DFT results

| Formula | Symmetry | System | Method | Remark | Result | measured |
|---|---|---|---|---|---|---|
| monoclinic CoNiAl₂ | P2₁ | uniaxial strain ε = -3% along [100] | revTPSS | - | average DOS within approximately ±0.2 eV of the Fermi level 0.734 states/eV per atom | - |
| hexagonal MoReTe₄ | P6̄m2 | at 4 GPa | PBE | - | average DOS within approximately ±0.2 eV of the Fermi level 0.631 states/eV per atom | - |
| L12 Fe₃Ga | Pm3̄m | uniaxial strain ε = -0.8% along [001] | PBE | - | average DOS within approximately ±0.2 eV of the Fermi level 0.462 states/eV per atom; near-E_F spin polarization -34.35 %; largest local spin magnetic moment μ_spin 2.408 μ_B; energy relative to the unstrained structure 0.116 meV/atom; tension-positive uniaxial stress -0.340 GPa | unstrained Fe3Ga (Fm-3m): ordered moment 2.18 μB (for Fe, 298 K, site D) |
| dyscrasite (Ag₃Sb) | Pmm2 | - | r²SCAN | - | average DOS within approximately ±0.2 eV of the Fermi level 0.288 states/eV per atom; average Fermi velocity 9.363 10⁵ m/s | - |
| tetragonal RuCoSi₂ | P4/mmm | at 9 GPa | r²SCAN | - | average DOS within approximately ±0.2 eV of the Fermi level 0.405 states/eV per atom | - |
| Li2AgBi | Fm-3m | - | PBE | - | average DOS within approximately ±0.2 eV of the Fermi level 0.323 states/eV per atom; average Fermi velocity 6.890 10⁵ m/s; shear modulus (VRH average) 10.55 GPa; polycrystalline Young's modulus (Hill) 29.08 GPa; single-crystal elastic constant C11 40.49 GPa; single-crystal elastic constant C12 39.28 GPa | - |
| rhombohedral GaAlNSb | R3m | - | r2SCAN+D3(BJ) | - | average DOS within approximately ±0.2 eV of the Fermi level 0.374 states/eV per atom; average Fermi velocity 5.691 10⁵ m/s | - |
| Fe3Ni3Se4 | Cm | - | PBEsol | - | average DOS within approximately ±0.2 eV of the Fermi level 0.930 states/eV per atom; near-E_F spin polarization -44.65 %; largest local spin magnetic moment μ_spin 2.518 μ_B | - |
| tetragonal WRuN | P4/nmm | - | vdW-DF-cx | - | average DOS within approximately ±0.2 eV of the Fermi level 0.708 states/eV per atom | - |
| trigonal VSn₂Se₆ | P3̄m1 | +1.12% [112̄0]/[0001] shear strain | LDA | - | average DOS within approximately ±0.2 eV of the Fermi level 0.392 states/eV per atom; near-E_F spin polarization 69.44 %; largest local spin magnetic moment μ_spin 1.514 μ_B | - |
| Zn5Sn | R32 | - | WC | - | average DOS within approximately ±0.2 eV of the Fermi level 0.266 states/eV per atom | - |
| GdCoNi4 | Cmmm | +0.5% uniaxial strain along [100] | WC | - | average DOS within approximately ±0.2 eV of the Fermi level 1.193 states/eV per atom; near-E_F spin polarization -51.52 %; largest local spin magnetic moment μ_spin 6.853 μ_B | - |
| tetragonal LiTl₃Ga₃Bi | P4mm | - | PBE | doubtful | average DOS within approximately ±0.2 eV of the Fermi level 0.260 states/eV per atom | - |
| trigonal WTiS₃Se | P3m1 | - | WC | doubtful | average DOS within approximately ±0.2 eV of the Fermi level 0.205 states/eV per atom | - |
| tetragonal LaTiO₂Se | P4/mmm | at the lattice parameters of LaTiO₂S | PBE | - | average DOS within approximately ±0.2 eV of the Fermi level 0.370 states/eV per atom | - |
| CuGaBTe4 | I-4 | -1% uniaxial strain along [001] | PBEsol | - | average DOS within approximately ±0.2 eV of the Fermi level 0.396 states/eV per atom | - |